bare CoSi2(111), ending in a Si-Co-Si trilayer, surface Co atom (bonded to 7 Si, and to Si of the adsorbate; 0.4 Å below the adsorbate-free surface's top heavy atom) beside reacted SiBr4 (split into Br2Si (on Co and Si) and 2 × Br (on Co and Si)), coverage 0.91 per nm² | RPBE ΔSCF on r2SCAN+rVV10 geometries (remark: its lab check passed, but had no case like this; other products may be lower) | Co 2p3/2 binding energy shift relative to the substrate peak 0.06 eV
clean (0001) surface of cobalt, surface Co atom (bonded to 9 Co, and to Cl of the adsorbate; level with the adsorbate-free surface's top heavy atom; one of 8 alike) beside reacted WCl6 (split into Cl4W (on Co) and 2 × Cl (on Co)), coverage = 1.19/nm2 | r2SCAN ΔSCF on r2SCAN+rVV10 geometries (remark: its lab check passed, but had no case like this; other products may be lower; about the mean of a spin-split line) | Co 2p3/2 binding energy shift relative to the substrate peak -0.19 eV | initial-state contribution to the substrate-referenced cobalt 2p3/2 binding-energy shift -0.13 eV | Co 2p3/2 final-state shift vs. the substrate line -0.06 eV